[rev-vdW-DF2] Ti(NH₃)Cl on N/Ti-terminated TiN(100): net Bader charge of the adsorbate = 0.36 e, adsorbate-induced work function change, one adsorbate per 1.07 nm² = -0.34 eV, harmonic ν_max of the adsorbate = 3397 cm-1
[rev-vdW-DF2] adsorbed CH₃N(CH)NH₂ on Ru(0001): net Bader charge of the adsorbate = -0.31 e, adsorbate-induced work function change, one adsorbate per 1.02 nm² = -1.30 eV, harmonic ν_max of the adsorbate = 3358 cm-1
[r2SCAN+rVV10] MoOCl₄ adsorbed on the α-quartz SiO₂ (0001) surface (9.7 geminal silanols nm⁻²), adsorbed without dissociation, 0.70/nm²: net Bader charge of the adsorbate = -0.01 e, vacuum energy level shift on adsorption = 0.16 eV
[rev-vdW-DF2] Mo(PF3)3 adsorbed on Si-terminated Mo3Si(110): net Bader charge of the adsorbate = -0.32 e, adsorbate-induced work function change, one adsorbate per 2.03 nm² = 0.41 eV, harmonic ν_max of the adsorbate = 852 cm-1
[r2SCAN+rVV10] AlHMe2 adsorbed on Si(100)-(2×1), with one OH and one H on each dimer, and every OH on the same side of the row, coverage 0.85 per nm², intact: net Bader charge of the adsorbate = 0.06 e, vacuum energy level shift on adsorption = 0.55 eV
[rev-vdW-DF2] CHNH₂ on Ni/Si-terminated NiSi(111): net Bader charge of the adsorbate = -1.31 e, adsorbate-induced work function change, one adsorbate per 1.16 nm² = -0.85 eV, harmonic ν_max of the adsorbate = 3341 cm-1
[r2SCAN+rVV10] NH₂ adsorbate on θ-TaN(0001) with 100% NH occupancy of the next N layer sites, adsorbed without dissociation, 1.12/nm² (remark: the program warned about an electronic state; an idealized termination; at best metastable, as a reacted form is lower in r2SCAN+rVV10; a bond of the surface opens): net Bader charge of the adsorbate = -0.01 e, ΔΦ = -0.10 eV, absolute Hirshfeld spin moment of the adsorbate = 0.00 Bohr magnetons
[rev-vdW-DF2] cyclo[CCHCH2CHCHCHCH2CH] adsorbed on Rh(111): net Bader charge of the adsorbate = -0.32 e, adsorbate-induced work function change, one adsorbate per 1.01 nm² = -1.10 eV, harmonic ν_max of the adsorbate = 2990 cm-1
[rev-vdW-DF2] Cp adsorbed on Mo(110): net Bader charge of the adsorbate = -0.94 e, adsorbate-induced work function change, one adsorbate per 1.12 nm² = -0.65 eV, harmonic ν_max of the adsorbate = 3119 cm-1
[rev-vdW-DF2] Zr(MeCp) adsorbed on Si-terminated ZrSi2(021) (axes c < a < b): net Bader charge of the adsorbate = 0.92 e, adsorbate-induced work function change, one adsorbate per 0.92 nm² = -0.66 eV, harmonic ν_max of the adsorbate = 3145 cm-1
[r2SCAN+rVV10] (2,4-dimethylpentadienyl)(ethylcyclopentadienyl)ruthenium adsorbed on Si0.5Ge0.5(100)-(2×1), with one H on each dimer atom, adsorbed without dissociation, 0.82/nm² (remark: one random arrangement of the alloy): net Bader charge of the adsorbate = 0.00 e, vacuum energy level shift on adsorption = -0.49 eV
[rev-vdW-DF2] Mo((CH3)3CN) adsorbed on Mo/N-terminated β-Mo2N(001) (remark: the program warned about an electronic state): net Bader charge of the adsorbate = -0.35 e, adsorbate-induced work function change, one adsorbate per 1.08 nm² = -0.60 eV, harmonic ν_max of the adsorbate = 3015 cm-1
[r2SCAN+rVV10] SiMe3(NHSiMe3) adsorbed on a free monolayer of MoS2, with one top S in 16 missing, adsorbed without dissociation, 0.72/nm²: net Bader charge of the adsorbate = -0.01 e, vacuum energy level shift on adsorption = -0.02 eV
[r2SCAN+rVV10] 3-hexyne adsorbed on amorphous Al2O3 with 7.2 OH per nm², adsorbed without dissociation, 0.45/nm² (remark: one small patch, and a learned potential made the glass; the surface is metastable, as it has a lower form; a bond of the surface opens): net Bader charge of the adsorbate = 0.03 e, vacuum energy level shift on adsorption = -0.52 eV
[r2SCAN+rVV10] NF₃ bound to hydroxylated monoclinic HfO₂(1̄11), areal OH densities: terminal 2.3/nm², bridging 2.3/nm², adsorbed without dissociation, 0.76/nm² (remark: at best metastable, as a reacted form is lower in r2SCAN+rVV10): net Bader charge of the adsorbate = -0.01 e, vacuum energy level shift on adsorption = -0.10 eV
[rev-vdW-DF2] Al(CH₃CH(CH₂)CH₃)2 on Al-terminated RuAl(100): net Bader charge of the adsorbate = 0.21 e, adsorbate-induced work function change, one adsorbate per 1.07 nm² = -0.20 eV, harmonic ν_max of the adsorbate = 2995 cm-1
[rev-vdW-DF2] acac adsorbed on Co/Si-terminated CoSi(100) precovered with 15.4 Si per nm², 1.56 nm² cell, acac: acetylacetonate (remark: the surface itself rearranges; an adsorbed state may be short-lived; the layer is metastable): net Bader charge of the adsorbate = -2.07 e, Δφ on adsorption = -0.15 eV, harmonic ν_max of the adsorbate = 3071 cm-1
[rev-vdW-DF2] adsorbed BC on Ir(111): net Bader charge of the adsorbate = -0.25 e, adsorbate-induced work function change, one adsorbate per 1.03 nm² = -0.04 eV, harmonic ν_max of the adsorbate = 1022 cm-1
[r2SCAN+rVV10] H₂S/hydroxylated wz-ZnO(0001) with a bridging OH coverage of 5.6 nm⁻², adsorbed without dissociation, 0.92/nm² (remark: the slab has an unscreened polarization field; at best metastable, as a reacted form is lower in r2SCAN+rVV10; a bond of the surface opens): net Bader charge of the adsorbate = 0.09 e, vacuum energy level shift on adsorption = 0.71 eV
[r2SCAN+rVV10] atomic F adsorbed on 4H-SiC(000-1), with one H on each top C atom, surface coverage 1.02 /nm² (remark: a bond of the surface opens): net Bader charge of the adsorbate = -0.89 e, vacuum energy level shift on adsorption = 0.59 eV, absolute Hirshfeld spin moment of the adsorbate = 0.00 Bohr magnetons
[rev-vdW-DF2] atomic H adsorbed on Al/Ir-terminated IrAl(110) precovered with 3.9 Al per nm², 1.02 nm² of surface per periodic cell: net Bader charge of the adsorbate = -0.71 e, Δφ on adsorption = 0.16 eV, harmonic ν_max of the adsorbate = 1794 cm-1
[r2SCAN+rVV10] AsCl3 adsorbed on bare Cu(111), coverage 1.14 per nm², intact (remark: at best metastable, as a reacted form is lower in r2SCAN+rVV10): net Bader charge of the adsorbate = -0.20 e, ΔΦ = 0.21 eV
[rev-vdW-DF2] BO adsorbed on Si-terminated C54-TiSi2(111): net Bader charge of the adsorbate = -0.58 e, adsorbate-induced work function change, one adsorbate per 1.36 nm² = 0.60 eV, harmonic ν_max of the adsorbate = 1706 cm-1